Computed values

* single Al atom on suspended single-layer 1H-TaS₂ with one V_S in the top face, where it lands from above: rev-vdW-DF2 atoms-in-molecules (AIM) charge on Al 1.04 e, site-projected moment of Al (Hirshfeld scheme) 0.00 μB, total spin magnetic moment 0 μB, nearest-neighbor Al–S distance 2.31 angstrom, nearest-neighbor Al–Ta distance 2.71 angstrom
* Rh(111)/Pca2_1-Hf₀.₅Zr₀.₅O₂(111)/Rh(111) junction in short circuit, 6 cation planes thick, ordered alloy, fcc Rh strained to fit the film, abrupt single-domain model, polarization counted from cubic fluorite, planes counted from the interface that the polarization points away from: r2SCAN+rVV10 (remark: not checked against measurements) mean Bader charge per cation in cation plane 1 2.59 e, mean Bader charge per cation in cation plane 2 2.67 e, mean Bader charge per cation in cation plane 3 2.67 e, mean Bader charge per cation in cation plane 4 2.67 e, mean Bader charge per cation in cation plane 5 2.67 e, mean Bader charge per cation in cation plane 6 2.54 e
* AlH(CH₃CH(CH₃)O) on the Al-termination of Al₃Ti(110): rev-vdW-DF2 Bader net charge Q_ads -0.53 e, ΔWF on adsorption, 1.4 nm² per adsorbate -0.32 eV, harmonic ν_max of the adsorbate 3019 cm⁻¹
* polar o-phase (Pca21) HfO₂ (111) film with 3 layers of metal ions and vacuum on both sides, polar axis c, with 4 H2O taken up on each face per 45 Å² cell: one-shot HSE06 on r2SCAN+rVV10 orbitals and geometries (remark: not checked against measurements; some molecules are loosely bound and turn easily; sensitive to the arrangement of H; the k-mesh can miss a band edge) IP of the P+ surface 5.97 eV, IP (P⁻ surface) 8.43 eV, P+ surface electron affinity 0.86 eV, electron affinity (negative polarization face) 3.32 eV, calculated energy band gap (counting any surface states) 5.11 eV
* CH3CH2CH3 adsorbed on N-terminated ε-TaN(10-11): detailed balance with unit sticking on rev-vdW-DF2 (remark: this method missed its lab check on binding energies) log10(k_des/s⁻¹) at 200 °C 9.1, log10(k_des/s⁻¹) at 300 °C 10.2, log10(k_des/s⁻¹) at 400 °C 11.0
* Ta-N bond-breaking reaction in wet etching of an oxidized tantalum nitride surface (modeled as the cluster TaO(OH)₂-NHTaO(OH)₂) by aqueous OH⁻, 3 further explicit waters, etchant at 1 mol/L, hydrolysis: ωB97M-V/SMD//B3LYP-D4 (remark: this method missed its lab check; includes the metal's uptake of water; the metal may hold too few waters; forms with a further bridge, which can be much lower, were left out) Gibbs free energy of the reactant complex relative to the separated reactants at 25 °C -156.9 kJ/mol, ΔG‡ (Ta–N cleavage, 25 °C, vs. separated reactants) -121.9 kJ/mol, ΔGPC relative to isolated reactants (T = 25 °C) -150.4 kJ/mol
* breakup of the free negative ion GaH(OH)₂⁻ into Ga(OH)₂ and H⁻ fragments: ωB97M-V//ωB97X-D3(BJ) (remark: not checked against measurements) dissociation energy (T = 0 K) 2.83 eV
* amorphous phase of Al₂O₃, one H2 molecule, at one cell's bottleneck, in a ring of 4 Al and 4 O atoms, centred 1.88 Å from the nearest atom of the undisturbed glass, closest contact H to O 1.99 Å: r2SCAN+rVV10 (remark: a learned potential made the glass) hop distance over the barrier 3.7 angstrom, maximum host-atom displacement between the endpoints of the migration step 0.2 angstrom, diffusion barrier of that individual hop from its less stable site, with coarser settings 1.35 eV, hopping barrier for that one jump from its deeper minimum, using coarser settings 1.37 eV